ωB97X-D3(BJ) gives gaseous S(OiPr)2⁻ (doublet, anion of: diisopropoxosulfur) a Hirshfeld charge of the sulfur atom of -0.14 e, a Hirshfeld charge on each isopropoxo ligand of -0.43 e, a spin population (Hirshfeld) of the sulfur atom of 0.63 and a Hirshfeld spin population on each isopropoxo ligand of 0.18.